First-principles data

With PBE+D3(BJ), we obtain for cubic Cd4SO3 [P-43m] a heat of formation of -0.93 eV per atom. With r2SCAN, we obtain for monoclinic Ti6CN5 [P2/m] a heat of formation of -1.84 eV per atom. Calculations on monoclinic Sn2Ge2Te3Se [Cm] with PET-OMat-S (machine-learned potential) yield a heat of formation of -0.22 eV per atom. In experiments on CdO (Fm-3m), the formation enthalpy is -61 kcal/mol, or -1.32 eV/atom (NaCl structure). With r²SCAN+rVV10, we obtain for rock-salt CdO (remark: doubtful: it includes the strain energy of another functional's geometry) a heat of formation of -1.32 eV per atom. Calculations on tetragonal LiSc [P4/nmm] with MACE-MPA-0 (machine-learned potential) yield a heat of formation of 0.07 eV per atom. Calculations on MoGeSi [I4mm] with PET-OMat-S (machine-learned potential) yield a heat of formation of -0.27 eV per atom. When BN (phase not stated) is measured, the formation enthalpy is -254.4 kJ/mol, or -1.318 eV/atom (298 K). With PET-OMat-S (machine-learned potential), we obtain for BN [P-6m2] (remark: doubtful: it includes the strain energy of another functional's geometry) a heat of formation of -1.32 eV per atom. Calculations on a two-dimensional crystal of ZrSn2SeS5 with MACE-MPA-0+D3(BJ) (machine-learned potential) yield a heat of formation of -0.75 eV per atom. With r2SCAN, we obtain for monoclinic WMo2AlN4 [Cm] (remark: doubtful: it includes the strain energy of another functional's geometry) a heat of formation of -0.49 eV per atom. Calculations on La3Sn7 [Cmmm] with LDA yield a heat of formation of -0.71 eV per atom. Calculations on monoclinic Ga4Al2SbPAs4 [C2] with r2SCAN (remark: doubtful: it includes the strain energy of another functional's geometry) yield a heat of formation of -0.47 eV per atom. Calculations on orthorhombic Nb3O7F [Cmmm] with PBE yield a heat of formation of -2.74 eV per atom. With r²SCAN+SOC, we obtain for WMoSi4 [Imma] (remark: doubtful: it includes the strain energy of another functional's geometry) a heat of formation of -0.38 eV per atom. Calculations on orthorhombic ZrGeO4 [Cmmm] with PBE (remark: doubtful: it includes the strain energy of another functional's geometry) yield a heat of formation of -2.43 eV per atom. Calculations on trigonal MgZn2O3 [P3m1] with r²SCAN+D3(BJ)-ATM yield a heat of formation of -2.05 eV per atom. With r2SCAN, we obtain for TaNbAsP [Imm2] a heat of formation of -0.89 eV per atom.